Simulation summary

Q: What does r²SCAN+rVV10 give for the removal of one surface atom as NiI(g) on initially bare NiSi(010), in the setting Pnma, whose b is the shortest axis, after adsorbing 10.6 I per nm² (1.13 nm² cell) (remark: not checked against measurements; a rebuilt layer, which a real surface needn't reach; an upper bound; the starting surface has a lower form)?
A: The removal energy of the most easily removed site found, with surface species providing any ligands is 4.18 eV.

Q: What does optB88-vdW on rev-vdW-DF2 geometries give for an ordered monolayer of the phosphonic acid C12H24F3O3P (R-PO(OH)2 → RPO3H* + H*, R = 12,12,12-trifluorododecyl, H* on a surface anion) on bare (0001)-oriented α-Al₂O₃ substrate (packing density 2.56 molecules/nm², 1 per supercell) (remark: this kind of calculation missed its lab check; such changes were mostly too negative; protons moved, so the layer isn't quite the equation's product; includes a rearrangement of the surface)?
A: The coating-induced vacuum level shift without band bending is 0.35 eV.

Q: What does ωB97M-V//r²SCAN+rVV10 give for the etch step CF4(g) → CF2 (on 1 O) + 2 F (each on 1 Ti) (CF4 breaking its C-F bond) on bare tetragonal SrTiO3(001), TiO2-ended (1.21 nm² cell) (remark: not checked against measurements)?
A: The reaction barrier with respect to the adsorbed reactant is 2.26 eV, the energy of the TS referenced to the separated reactants is 1.93 eV, the barrier height for the reverse reaction is 4.12 eV and the overall barrier height, max(E_j − E_i) for state j after state i is 2.26 eV.

Q: What does HSE06 on r²SCAN geometries give for an In atom (bonded to 6 O; 3.00 Å from the defect) at an O vacancy holding two H (charge +2; as one H on metal and a hydroxyl; the missing O was bonded to 2 In, 1 Ga and 1 Zn; nearest metals Ga at 1.9 Å, Zn at 2.1 Å, In at 2.3 Å, In at 2.5 Å and Zn at 3.3 Å) in a-InGaZnO₄ (cooling rate 3 K/ps) (remark: such values missed their lab check, which had only other elements; a learned potential made the glass)?
A: The ¹¹⁵In C_Q is 258 MHz.

Q: What does rev-vdW-DF2 give for the band of the Si-Cl stretch of Cl bonded to Si (one mode per cell) at the reacting site after the step AsCl3(g) → AsCl2* + Cl* (at the two atoms of one dimer (bare Si and bare Si)) on otherwise Cl-covered Si(001)-2×1 (2.4 nm² cell) (remark: not checked against measurements; the product may have lower forms)?
A: The absolute IR intensity A per cell (E-field perpendicular to the surface) is 7.0 km/mol.

Task: estimate the HSE06 result for charge-compensated Gd/Ce co-doped polar orthorhombic Hf₀.₅Zr₀.₅O₂ (Pca2_1) with Gd on 12.5% and Ce on 6.25% of cation sites and vacancies on 3.12% of O sites (zero stress, single Hf₁₃Zr₁₃Gd₄Ce₂O₆₂ SQS, single domain, axis 1 ∥ long axis, axis 3 ∥ P (fluorite reference)) (remark: not checked against measurements; the polar phase is strongly distorted; a more distorted form of the stress-free polar phase is lower).
Answer: elastic modulus C11 318 GPa, elastic modulus C22 399 GPa, elastic modulus C33 399 GPa, elastic modulus C23 136 GPa, elastic modulus C13 110 GPa and elastic modulus C12 119 GPa

Q: What does r²SCAN+rVV10//PBE0-D3(BJ) give for the gas-phase reaction Al(dmap)(CH3)2 → Al(CH3N(CH3)CHCH(CH3)O)(CH3) + CH4 (dmap: 1-dimethylamino-2-propoxide) (remark: not checked against measurements)?
A: The 298 K enthalpy of reaction is 160.3 kJ/mol.

Task: estimate the GGA-PBEsol result for interstitial O in a stack of amorphous HfO2 and amorphous SiO2 between TiN(001) electrodes with 1.7 more O per nm² (3.2 Å inside the electrode from interface 1 (with the amorphous HfO2), 8.6×10¹³ per cm²) (remark: one site in one model; only its sign was checked against measurements).
Answer: shift in electron barrier height (positive if the EWF increases) -0.03 eV